Simulation summary

When Rh7Bi4S4 [C2/m, No. 12] is calculated with DFT-r2SCAN, the stiffness coefficient c11 is 172 GPa, the stiffness coefficient c12 is 86.6 GPa, the stiffness coefficient c13 is 108 GPa, the stiffness coefficient c22 is 198 GPa, the stiffness coefficient c23 is 93.3 GPa and the stiffness coefficient c33 is 171 GPa.
When TiTa2Nb6 [C2/m, No. 12] is calculated with DFT-r2SCAN, the spectral width of the hyperbolic regime is 0.00 eV and the mean imaginary dielectric constant ε₂ due to interband transitions at wavelengths of 800 to 2500 nm is 43.
When Mn3OF5 [P-1, No. 2] is calculated with r2SCAN+U, the resistivity × MFP, worst axis is 185 ×10⁻¹⁶ Ω m² and the transport spin polarization is 100 %.
When LaRh2IrGa4 [R-3m, No. 166] is calculated with DFT-r2SCAN, the imaginary dielectric function ε2 (interband only) at 0.5 eV is 25, the imaginary dielectric function ε2 (interband only) at 0.75 eV is 23, the imaginary dielectric function ε2 (interband only) at 1 eV is 35, the imaginary dielectric function ε2 (interband only) at 1.25 eV is 24, the imaginary dielectric function ε2 (interband only) at 1.5 eV is 18 and the imaginary dielectric function ε2 (interband only) at 2 eV is 14.